intermetallic MgGa5 [P-62m, No. 189]
functional: r²SCAN
interband ε2 (0.5 eV): 109
interband ε2 (0.75 eV): 151
interband ε2 (1 eV): 118
interband ε2 (1.25 eV): 59
interband ε2 (1.5 eV): 33
interband ε2 (2 eV): 14

intermetallic ScZn3 [Cmcm, No. 63]
functional: r²SCAN
interband ε2 (3 eV): 13
interband ε2 (5 eV): 9.8

intermetallic MgInGa2 [Cmcm, No. 63]
functional: r²SCAN
interband ε2 (0.5 eV): 61
interband ε2 (0.75 eV): 38
interband ε2 (1 eV): 40
interband ε2 (1.25 eV): 48
interband ε2 (1.5 eV): 41
interband ε2 (2 eV): 39

Ca2Al3Si (calcium aluminum silicide) [R-3m, No. 166]
functional: r²SCAN
interband ε2 (0.5 eV): 44
interband ε2 (0.75 eV): 42
interband ε2 (1 eV): 32
interband ε2 (1.25 eV): 30
interband ε2 (1.5 eV): 25
interband ε2 (2 eV): 21

NiAuAs2 (nickel gold arsenide) [P-3m1, No. 164]
functional: r²SCAN
interband ε2 (0.5 eV): 38
interband ε2 (0.75 eV): 50
interband ε2 (1 eV): 40
interband ε2 (1.25 eV): 42
interband ε2 (1.5 eV): 41
interband ε2 (2 eV): 22

intermetallic HfMnAu4 [P4/mmm, No. 123]
functional: r²SCAN
interband ε2 (0.5 eV): 28
interband ε2 (0.75 eV): 27
interband ε2 (1 eV): 25
interband ε2 (1.25 eV): 21
interband ε2 (1.5 eV): 18
interband ε2 (2 eV): 17

intermetallic LaNbRu [P4/nmm, No. 129]
functional: r²SCAN
interband ε2 (3 eV): 23
interband ε2 (5 eV): 10

intermetallic Hf12InAl3 [P4/mmm, No. 123]
functional: r²SCAN
interband ε2 (3 eV): 16
interband ε2 (5 eV): 7.0

Sc6SbS4 [Cmcm]
functional: r²SCAN
interband ε2 (3 eV): 3.7
interband ε2 (5 eV): 6.0

D019 Ti3Ga
functional: r²SCAN
interband ε2 (3 eV): 15
interband ε2 (5 eV): 7.1

intermetallic SrCa4Pd5 [P4/mmm, No. 123]
functional: r²SCAN
interband ε2 (3 eV): 5.4
interband ε2 (5 eV): 3.6

Sr3Ga4Ge4 (strontium gallium germanide) [C2/m, No. 12]
functional: r²SCAN
interband ε2 (0.5 eV): 42
interband ε2 (0.75 eV): 24
interband ε2 (1 eV): 21
interband ε2 (1.25 eV): 15
interband ε2 (1.5 eV): 14
interband ε2 (2 eV): 18